| crystal | space group | method | E_mix (ref. ZnTe and ZnS, both F-43m) [meV/atom] |
|---|---|---|---|
| Zn4TeS3 | P-43m | DFT-PBE | 52.05 |